First-principles data

When VFePdPt (space group I-4m2) is calculated with r2SCAN, the field gradient Vzz (Pt) is -1.61 ×10²¹ V/m² and the field gradient's asymmetry (Pt) is 0.00.
We ran r²SCAN + spin-orbit coupling on CB electrons in ordered W0.75Mo0.25S2 (space group P-6m2) (remark: The undoped crystal's own electrons and holes change the coefficient by 10 μV/K or more up to 10¹⁸ per cm³ at 900 K, and the second set's often at heavier doping and lower temperature too. Those values hang on the gap, and on giving electrons and holes the same relaxation time. r2SCAN usually makes a gap too narrow) and found that its highest power factor over relaxation time (300 K) is 11 ×10¹⁰ W/(m K² s), its highest power factor over relaxation time (600 K) is 30 ×10¹⁰ W/(m K² s) and its highest power factor over relaxation time (900 K) is 51 ×10¹⁰ W/(m K² s).
We ran r²SCAN + spin-orbit coupling on CaMnAs2 (space group P4/nmm) and found that its orbital moments (spins along c, Mn) is 0.018 μB and its orbital moments (spins along a, Mn) is 0.016 μB.
When the Sb_Sn defect in MgSnN2 (space group I-42d) (assuming phase equilibrium with the bulk decomposition products) is calculated with r²SCAN with HSE06 band edges (remark: further charges may be stable), the formation energy with Fermi level in mid gap is -0.16 eV.
We ran r2SCAN on Sm3Ru2Ge2 (space group Pbcm) and found that its energy above hull is 7 meV/atom.
When RbK2CeF8 (space group I-4m2) is calculated with r2SCAN, the Curie temperature is 24 K, the spin wave stiffness is 123 meV Å² and the exchange stiffness is 0.22 pJ/m.
Measurements on FeOF (rutile, P42/mnm) find a Néel temperature of 315 K (approximate, Mössbauer). When FeOF (space group Pnma) is calculated with r2SCAN, the Neel temperature is 381 K and the mean field temperature is 883 K.
We ran r2SCAN on NbVNi (space group Imma) and found that its Curie Weiss temperature is 42 K.
We ran r²SCAN+rVV10 shifted to the HSE06 gap on C10H10BrO5P (space group P-1) and found that its Abbe number is 11.
We ran r2SCAN on ScMnP (space group P-62m) and found that its spin wave stiffness is 464 meV Å² and its exchange stiffness is 12 pJ/m.
We ran r²SCAN+rVV10 on CuInS2 (110) [I-42d] deposited on SiGe (110) [F-43m] (remark: not checked against measurements) and found that its valence offset (film less substrate) is -0.47 eV.
We ran r2SCAN on W2RhIr2B5 (space group Imm2) and found that its quadrupole coupling size (Ir) is 253 MHz and its highest NQR line (Ir) is 131 MHz.
Experiment gives La2SiO5 (P21/c) an optical gap of 4.94 eV (undoped, indirect Tauc plot, diffuse reflectance). We ran GW (G₀W₀@r²SCAN) on monoclinic La2SiO5 and found that its calculated least direct gap is 6.91 eV, its calculated band gap with spin-orbit coupling is 6.85 eV and its calculated least direct gap with spin-orbit coupling is 6.89 eV.
When RbCu3S2 (space group C2/m) is calculated with r2SCAN, the hole polaron mass is 1.8 m_e.
When orthorhombic MnNiGe (space group Pnma) is calculated with r²SCAN + spin-orbit coupling, the magnetic anisotropy constant is 0.0031 MJ/m³ and the magnetic anisotropy energy is 0.0008 meV per magnetic atom.
We ran r²SCAN with HSE06 band edges on the V_O defect in Cd4OS3 (space group Pmn2_1) (growth conditions giving the lowest defect formation energy) (remark: further charges may be stable) and found that its formation energy with Fermi level in mid gap is 0.35 eV.
We ran r2SCAN on SrBi2Al2O7 (space group R32) (at 300 kelvin) and found that its lattice thermal conductivity is 1.9 W/(m K), its isotopically pure lattice thermal conductivity is 1.9 W/(m K), its lattice thermal conductivity in 100 nm grains is 1.6 W/(m K), its lattice thermal diffusivity is 1.0 mm²/s and its heat capacity weighted anharmonic linewidth percent of frequency is 2.4.
We ran r2SCAN on the neutral V_Ru defect in GaRuO4 (space group P2_1/c) (under ruthenium-rich conditions) (remark: ends as Ga on Ru's site, 4.6 Å from a vacancy of Ga) and found that its change of net moment is 4 μB.
When Ti2CoPd9 (space group P4/mmm) is calculated with r²SCAN + spin-orbit coupling, the magnetic anisotropy constant is -0.43 MJ/m³ and the magnetic anisotropy energy is -0.47 meV per magnetic atom.
We ran r²SCAN+rVV10 with HSE06 band edges on the S_O defect in V2O5 (space group Pnma) (4c site (0.29, 0.25, 0.88), in equilibrium with the host's decomposition products) (remark: further charges may be stable) and found that its formation energy with Fermi level at valence band top (charge +3) is -1.41 eV.
We ran HSE06 + spin-orbit coupling on hole-type charge carriers in C9H9Br2CuN2 (space group C2/m) (remark: The holes are so heavy that they may hop rather than move in bands, which the calculation assumes) and found that its Seebeck coefficient at 900 K (doping 1e+18 per cm³) is -161 μV/K.
We ran r²SCAN+rVV10 on Pd7Se4 (100) [P2_12_12] on top of BaSe3 (001) [P-42_1m] and found that its interface dipole is -0.28 eV.
When CuNb2Se4S2 (space group C2/m) is calculated with r²SCAN+rVV10, the net moment is 0.00 μB/atom.
We ran r²SCAN with HSE06 band edges on the Ca_Al defect in CaAl2O4-II (crystallographic site 4e, x/a = 0.3, y/b = 0.1, z/c = 0.89) and found that its relaxation energy (electron capture at charge 0) is 1.58 eV.